Simulation summary

[r²SCAN] amorphous oxide with a metal composition of In:Ga:Zn = 1:3:2, Zn atom (neighbours O at 1.96, 1.96, 1.98 and 2.10 Å; H at 1.79 Å; nearest metal Zn at 2.96 Å; 1.79 Å from the defect) at interstitial H (charge 0; as H on metal; nearest metals Zn at 1.8 Å, Ga at 1.9 Å, Ga at 2.8 Å, Ga at 2.8 Å and Zn at 3.1 Å) (remark: a learned potential made the glass; the isotropic part lacks core polarization; this form is never the stable one in HSE06): isotropic HFCC of ⁶⁷Zn = -50.0 MHz, smallest-magnitude principal value of the ⁶⁷Zn hyperfine tensor = -40.7 MHz, intermediate-magnitude principal value of the ⁶⁷Zn hyperfine tensor = -44.1 MHz, principal ⁶⁷Zn HFCC (largest in magnitude) = -65.1 MHz